Simulation summary

YTaGe (space group P4/nmm), (100) surface, 6.0 Å film by HSEsol+SOC => calculated band gap 0.00 eV
Sn5In3Pt4Rh2 (space group Pm) by DFT-PBEsol => enthalpy of formation -0.46 eV atom⁻¹